Simulation summary

- orthorhombic TbPdAl: DFT-r2SCAN interband ε2 (0.5 eV) 44, interband ε2 (0.75 eV) 36, interband ε2 (1 eV) 39, interband ε2 (1.25 eV) 36, interband ε2 (1.5 eV) 30, interband ε2 (2 eV) 18
- Ta6WAl (Pm-3): DFT-r2SCAN interband ε2 (0.5 eV) 107, interband ε2 (0.75 eV) 87, interband ε2 (1 eV) 75, interband ε2 (1.25 eV) 48, interband ε2 (1.5 eV) 39, interband ε2 (2 eV) 26